Computed values

hydroxylated rutile SnO₂(110) with 4.7 terminal OH and 4.7 μ-OH per nm², reaction O-H* + O-ZnEt* → (O)2Zn* + C2H6 (later ligand exchange; following O-H* + ZnEt2 → O-ZnEt* + C2H6; the grafted Zn is bonded to one O and one OH of the surface), surface cell area 1.29 nm² by r2SCAN+rVV10 (remark: sensitive to the slab's thickness) => formed Zn-O bond length in the final state (FS) 2.15 Å
Ge(100)-(2×1):OH,H with one OH and one H per dimer and the OH groups aligned along one side of the row, reaction O-H* + ZnEt2 → O-ZnEt* + C2H6 (first ligand exchange), surface cell area 1.28 nm² by r2SCAN+rVV10 => formed Zn-O bond length in the final state (FS) 1.82 Å